Calculations on Pca2₁ ZrO2 with La on 6.25% and Ta on 6.25% of the cation sites (0 GPa, Zr28La2Ta2O64 quasirandom supercell, single configuration, single domain, 1-axis on the long axis, 3-axis on the polarization vector as defined from cubic fluorite) with LDA (remark: not checked against measurements) yield a piezoelectric constant d33 of -4.6 pm/V, a piezoelectric constant d31 of -1.1 pm/V, a piezoelectric constant d32 of -2.1 pm/V, a piezoelectric constant d15 of -2.0 pm/V, a piezoelectric constant d24 of 10.2 pm/V and a piezoelectric constant d33,f of a clamped film (along c) of -5.80 pm/V. Calculations on wurtzite AlN with Gd on 25% of the cation sites (stress-free, one quasi-random Al36Gd12N48 cell, single domain) with r2SCAN+rVV10 (remark: this method missed its lab check) yield a piezoelectric constant d33 of 10.2 pm/V, a piezoelectric constant d31 of -4.7 pm/V, a piezoelectric constant d15 of -5.5 pm/V and a piezoelectric constant d33,f of a clamped film (along c) of 6.25 pm/V. Calculations on Pca21-phase ZrO2 with tin on 3.12% of its cation sites and charge-uncompensated vacancies on 1.56% of its O sites (0 GPa, Zr31SnO63 quasirandom supercell, single configuration, single domain, 1-axis on the long axis, 3-axis on the polarization vector as defined from cubic fluorite) with PBEsol (remark: not checked against measurements) yield a piezoelectric constant d33 of -2.0 pm/V, a piezoelectric constant d31 of -2.5 pm/V, a piezoelectric constant d32 of -3.8 pm/V, a piezoelectric constant d15 of -3.6 pm/V, a piezoelectric constant d24 of 10.0 pm/V and a piezoelectric constant d33,f of a clamped film (along c) of -4.04 pm/V. Calculations on the polar Pca2₁ phase of ZrO2 with 6.25 cat.% Ce (0 GPa, Zr30Ce2O64 quasirandom supercell, single configuration, single domain, 1-axis on the long axis, 3-axis on the polarization vector as defined from cubic fluorite) with r2SCAN+rVV10 (remark: not checked against measurements) yield a piezoelectric constant d33 of -3.1 pm/V, a piezoelectric constant d31 of -2.3 pm/V, a piezoelectric constant d32 of -3.2 pm/V, a piezoelectric constant d15 of -2.6 pm/V, a piezoelectric constant d24 of 8.6 pm/V and a piezoelectric constant d33,f of a clamped film (along c) of -4.87 pm/V. With LDA, we obtain for wurtzite-type AlN with calcium substituted on 25% and titanium on 25% of the cation sites (cell and ions relaxed to zero stress, one Al24Ca12Ti12N48 SQS cell, single ferroelectric domain) (remark: the same calculation in r2SCAN+rVV10 missed its lab check) a piezoelectric constant d33 of 23.5 pm/V, a piezoelectric constant d31 of -8.9 pm/V, a piezoelectric constant d15 of -4.1 pm/V and a piezoelectric constant d33,f of a clamped film (along c) of 11.46 pm/V. Calculations on wurtzite ZnO with Li on 16.7% of the cation sites and Sc on 16.7% of the cation sites (stress-free, one quasi-random Zn32Li8Sc8O48 cell, single domain) with r²SCAN (remark: the same calculation in r2SCAN+rVV10 missed its lab check) yield a piezoelectric constant d33 of 43.2 pm/V, a piezoelectric constant d31 of -16.4 pm/V, a piezoelectric constant d15 of -9.1 pm/V and a piezoelectric constant d33,f of a clamped film (along c) of 18.59 pm/V. With HSE06, we obtain for wurtzite GaN with Zn on 12.5% of the cation sites and compensating vacancies on 4.17% of the N sites (stress-free, one quasi-random Ga42Zn6N46 cell, single domain) (remark: the same calculation in r2SCAN+rVV10 missed its lab check) a piezoelectric constant d33 of 3.1 pm/V, a piezoelectric constant d31 of -1.6 pm/V, a piezoelectric constant d15 of -3.4 pm/V and a piezoelectric constant d33,f of a clamped film (along c) of 2.22 pm/V. Calculations on Er-substituted wurtzite AlN (41.7% cation-site substitution) (cell and ions relaxed to zero stress, one Al28Er20N48 SQS cell, single ferroelectric domain) with r2SCAN+rVV10 (remark: this method missed its lab check) yield a piezoelectric constant d33 of 23.8 pm/V, a piezoelectric constant d31 of -10.1 pm/V, a piezoelectric constant d15 of -4.7 pm/V and a piezoelectric constant d33,f of a clamped film (along c) of 11.14 pm/V. With PBEsol, we obtain for polar orthorhombic (Pca21) Hf0.25Zr0.75O2 with Ba on 6.25% of the cation sites and compensating vacancies on 3.12% of the O sites (stress-free, one quasi-random Zr23Hf7Ba2O62 cell, single domain, axis 1 the long one and 3 along the polarization as counted from fluorite) (remark: not checked against measurements) a piezoelectric constant d33 of -3.0 pm/V, a piezoelectric constant d31 of -1.7 pm/V, a piezoelectric constant d32 of -5.2 pm/V, a piezoelectric constant d15 of -5.0 pm/V, a piezoelectric constant d24 of 6.5 pm/V and a piezoelectric constant d33,f of a clamped film (along c) of -5.21 pm/V. With HSE06, we obtain for wz-Al0.83Sc0.17N containing compensating V_cation (2.08% of cation sites) and V_N (2.08% of N sites) (cell and ions relaxed to zero stress, one Al39Sc8N47 SQS cell, single ferroelectric domain) a piezoelectric constant d33 of 12.4 pm/V, a piezoelectric constant d31 of -4.3 pm/V, a piezoelectric constant d15 of -2.7 pm/V and a piezoelectric constant d33,f of a clamped film (along c) of 8.41 pm/V. Calculations on Nd-substituted wurtzite AlN (33.3% cation-site substitution) (cell and ions relaxed to zero stress, one Al32Nd16N48 SQS cell, single ferroelectric domain) with r2SCAN+rVV10 (remark: this method missed its lab check) yield a piezoelectric constant d33 of 11.6 pm/V, a piezoelectric constant d31 of -6.1 pm/V, a piezoelectric constant d15 of -11.9 pm/V and a piezoelectric constant d33,f of a clamped film (along c) of 6.11 pm/V. With LDA, we obtain for polar orthorhombic (Pca21) Hf0.5Zr0.5O2 with Al on 6.25% of the cation sites, compensating vacancies on 1.56% of the O sites and uncompensated vacancies on 1.56% of the O sites (stress-free, one quasi-random Hf15Zr15Al2O62 cell, single domain, axis 1 the long one and 3 along the polarization as counted from fluorite) (remark: not checked against measurements) a piezoelectric constant d33 of -2.5 pm/V, a piezoelectric constant d31 of -1.0 pm/V, a piezoelectric constant d32 of -1.8 pm/V, a piezoelectric constant d15 of -2.7 pm/V, a piezoelectric constant d24 of 12.2 pm/V and a piezoelectric constant d33,f of a clamped film (along c) of -3.45 pm/V. Calculations on polar orthorhombic (Pca21) Hf0.5Zr0.5O2 with Sm on 6.25% of the cation sites and compensating vacancies on 1.56% of the O sites (0 GPa, Hf15Zr15Sm2O63 quasirandom supercell, single configuration, single domain, 1-axis on the long axis, 3-axis on the polarization vector as defined from cubic fluorite) with HSE06 (remark: not checked against measurements) yield a piezoelectric constant d33 of -1.8 pm/V, a piezoelectric constant d31 of -3.7 pm/V, a piezoelectric constant d32 of -2.2 pm/V, a piezoelectric constant d15 of -4.1 pm/V, a piezoelectric constant d24 of 6.4 pm/V and a piezoelectric constant d33,f of a clamped film (along c) of -3.48 pm/V. Calculations on wurtzite-type AlN with lithium substituted on 4.17% and silicon on 8.33% of the cation sites (cell and ions relaxed to zero stress, one Al42Si4Li2N48 SQS cell, single ferroelectric domain) with r2SCAN+rVV10 (remark: this method missed its lab check) yield a piezoelectric constant d33 of 5.1 pm/V, a piezoelectric constant d31 of -2.1 pm/V, a piezoelectric constant d15 of -2.5 pm/V and a piezoelectric constant d33,f of a clamped film (along c) of 3.96 pm/V. Calculations on wurtzite Al0.83Sc0.17N with Ga on 16.7% of the cation sites (stress-free, one quasi-random Al32Sc8Ga8N48 cell, single domain) with HSE06 (remark: the same calculation in r2SCAN+rVV10 missed its lab check) yield a piezoelectric constant d33 of 8.9 pm/V, a piezoelectric constant d31 of -3.5 pm/V, a piezoelectric constant d15 of -2.8 pm/V and a piezoelectric constant d33,f of a clamped film (along c) of 6.00 pm/V. With LDA, we obtain for wurtzite-type AlN with strontium substituted on 4.17% and silicon on 4.17% of the cation sites (cell and ions relaxed to zero stress, one Al44Sr2Si2N48 SQS cell, single ferroelectric domain) (remark: the same calculation in r2SCAN+rVV10 missed its lab check) a piezoelectric constant d33 of 6.3 pm/V, a piezoelectric constant d31 of -2.6 pm/V, a piezoelectric constant d15 of -4.0 pm/V and a piezoelectric constant d33,f of a clamped film (along c) of 4.65 pm/V. With PBEsol, we obtain for polar orthorhombic (Pca21) ZrO2 with Co on 3.12% of the cation sites and compensating vacancies on 1.56% of the O sites (0 GPa, Zr31CoO63 quasirandom supercell, single configuration, single domain, 1-axis on the long axis, 3-axis on the polarization vector as defined from cubic fluorite) (remark: not checked against measurements) a piezoelectric constant d33 of -2.3 pm/V, a piezoelectric constant d31 of -2.4 pm/V, a piezoelectric constant d32 of -3.6 pm/V, a piezoelectric constant d15 of -3.4 pm/V, a piezoelectric constant d24 of 9.8 pm/V and a piezoelectric constant d33,f of a clamped film (along c) of -4.20 pm/V. Calculations on wurtzite Al0.75Sc0.25N with Mg on 6.25% of the cation sites and compensating vacancies on 2.08% of the N sites (cell and ions relaxed to zero stress, one Al33Sc12Mg3N47 SQS cell, single ferroelectric domain) with r²SCAN (remark: the same calculation in r2SCAN+rVV10 missed its lab check) yield a piezoelectric constant d33 of 17.2 pm/V, a piezoelectric constant d31 of -6.2 pm/V, a piezoelectric constant d15 of -2.6 pm/V and a piezoelectric constant d33,f of a clamped film (along c) of 10.60 pm/V. Calculations on the polar Pca2₁ phase of ZrO2 with 9.38 cat.% Ce (0 GPa, Zr29Ce3O64 quasirandom supercell, single configuration, single domain, 1-axis on the long axis, 3-axis on the polarization vector as defined from cubic fluorite) with r2SCAN+rVV10 (remark: not checked against measurements) yield a piezoelectric constant d33 of -3.4 pm/V, a piezoelectric constant d31 of -2.0 pm/V, a piezoelectric constant d32 of -2.9 pm/V, a piezoelectric constant d15 of -2.4 pm/V, a piezoelectric constant d24 of 9.1 pm/V and a piezoelectric constant d33,f of a clamped film (along c) of -5.07 pm/V. Calculations on polar orthorhombic (Pca21) Hf0.5Zr0.5O2 with Sc on 12.5% of the cation sites and compensating vacancies on 3.12% of the O sites (stress-free, one quasi-random Hf14Zr14Sc4O62 cell, single domain, axis 1 the long one and 3 along the polarization as counted from fluorite) with LDA (remark: not checked against measurements; the polar phase is strongly distorted; functionals disagree widely) yield a piezoelectric constant d33 of -0.2 pm/V and a piezoelectric constant d33,f of a clamped film (along c) of -0.26 pm/V. With LDA, we obtain for Sc-substituted wurtzite GaN (45.8% cation-site substitution) (cell and ions relaxed to zero stress, one Ga26Sc22N48 SQS cell, single ferroelectric domain) (remark: the same calculation in r2SCAN+rVV10 missed its lab check) a piezoelectric constant d33 of 31.7 pm/V, a piezoelectric constant d31 of -11.5 pm/V, a piezoelectric constant d15 of -3.2 pm/V and a piezoelectric constant d33,f of a clamped film (along c) of 13.84 pm/V. Calculations on columnar-ordered Sc-substituted wurtzite GaN (Sc on 25% of cation sites, filled columns parallel to the c axis) (variable-cell relaxation to zero stress, Ga36Sc12N48 supercell, single-domain state) with LDA (remark: the same calculation in r2SCAN+rVV10 missed its lab check) yield a piezoelectric constant d33 of 7.8 pm/V, a piezoelectric constant d31 of -3.3 pm/V, a piezoelectric constant d15 of -3.8 pm/V and a piezoelectric constant d33,f of a clamped film (along c) of 5.02 pm/V. With HSE06, we obtain for hexagonal wurtzite Al0.75Sc0.25N with a cation-site Be fraction of 8.33% and an anion-site O fraction of 8.33% (cell and ions relaxed to zero stress, one Al32Sc12Be4N44O4 SQS cell, single ferroelectric domain) (remark: the same calculation in r2SCAN+rVV10 missed its lab check) a piezoelectric constant d33 of 16.0 pm/V, a piezoelectric constant d31 of -5.7 pm/V, a piezoelectric constant d15 of -2.1 pm/V and a piezoelectric constant d33,f of a clamped film (along c) of 10.15 pm/V. With r²SCAN, we obtain for wurtzite-type ZnO with sodium substituted on 16.7% and aluminum on 16.7% of the cation sites (cell and ions relaxed to zero stress, one Zn32Na8Al8O48 SQS cell, single ferroelectric domain) (remark: the same calculation in r2SCAN+rVV10 missed its lab check) a piezoelectric constant d33 of 13.3 pm/V, a piezoelectric constant d31 of -6.1 pm/V, a piezoelectric constant d15 of -11.2 pm/V and a piezoelectric constant d33,f of a clamped film (along c) of 6.80 pm/V.